{"formula": "GeSiAs2O", "sg": "Cc", "xc": "DFT-PBEsol", "avg. NN distance (Si) [Å]": 1.654}